{"formula": "GeSiO4", "sg": "Cc", "xc": "GGA-PBEsol", "theoretical smallest direct gap [eV]": 4.457}
{"formula": "Y2Al2Se", "sg": "R-3m", "xc": "r2SCAN meta-GGA", "formation energy [eV/atom]": -1.13}
{"formula": "ordered NbAs0.5P0.5", "sg": "Pc", "case": "+5.4% shear, axes [100] and [010]", "xc": "PET-OMat-S+D3(BJ) (machine-learned potential)", "energy relative to the unstrained cell [meV/atom]": 10.49, "shear stress [GPa]": 3.834}
{"formula": "PdRh2", "sg": "I4/mmm", "xc": "HSE06 hybrid DFT", "theoretical band gap [eV]": 0.00}
{"formula": "ordered In0.5Ga0.5S0.5Se0.5", "sg": "R3m", "xc": "PBEsol+D3(BJ)+SOC", "theoretical band gap [eV]": 0.57}
{"formula": "SrSeO4", "sg": "I41/a", "case": "biaxial ε_∥ = -1.5%, (001) plane", "xc": "r2SCAN meta-GGA", "energy relative to the unstrained cell [meV/atom]": 3.064, "mean in-plane stress, positive in tension [GPa]": -2.408}
{"formula": "ordered AgAl0.5Ga0.5S1.5Te0.5", "sg": "P1", "xc": "GGA-PBEsol", "formation energy [eV/atom]": -0.53}
{"formula": "Re2CoAl3", "sg": "P4/mmm", "xc": "PBEsol+DMFT", "largest lasting moment of a d shell in the paramagnet [μB]": 0.170, "largest instantaneous moment of a d shell [μB]": 1.350, "mass enhancement of the quasiparticles": 1.094}
{"formula": "Ti4C3", "sg": "R3m", "xc": "DFT-LDA", "theoretical band gap [eV]": 0.00}
{"formula": "Cd3Zn4Se7", "sg": "R3m", "case": "+1% biaxial strain in the (0001) plane", "xc": "HSE06 hybrid DFT", "theoretical smallest direct gap [eV]": 1.724, "energy relative to the unstrained cell [meV/atom]": 1.619, "mean in-plane stress, positive in tension [GPa]": 1.002}
{"formula": "VRuO4", "sg": "Cmmm", "xc": "r2SCAN meta-GGA", "remark": "doubtful: the cells may be in different spin or electronic states, so their differences needn't come from the stated change", "formation energy [eV/atom]": -1.86}
{"formula": "Ru2Si", "sg": "Fm-3m", "xc": "DFT-LDA", "formation energy [eV/atom]": -0.05}
{"formula": "TlCoCl3", "sg": "P63/mmc", "xc": "TM", "magnetic moment [μB/atom]": 0.59}
{"formula": "La2PtPdP2", "sg": "P-6m2", "xc": "r2SCAN meta-GGA", "density of states within about 0.2 eV of the Fermi level [states/eV per atom]": 0.288}
{"formula": "Fe2CoIr6", "sg": "P-31m", "xc": "GGA-PBEsol", "volume [Å³/atom]": 13.1}
{"formula": "TlAlPAs", "sg": "R3m", "xc": "r2SCAN meta-GGA", "hole mass (harmonic mean over directions) [m_e]": 0.089}